DFT results

Task: estimate the TPSSh result for AlGa2P2Sb (space group Cm) (+2% biaxial strain in the (100) plane).
Answer: calculated lowest direct bandgap 1.514 eV

Q: What does M06-SX give for P2SSe2 (space group R-3m, no. 166)?
A: The calculated lowest direct bandgap is 0.959 eV.

Task: estimate the evGW0@r²SCAN result for Ag2TiS3 (space group Cmc21, no. 36).
Answer: calculated lowest direct bandgap 1.595 eV

Task: estimate the PBEsol result for TiMnRhSn (space group F-43m) (on the lattice of TiMnRhGe) (remark: doubtful: the gap is so narrow that the bands may be crossed or inverted).
Answer: calculated lowest direct bandgap 0.054 eV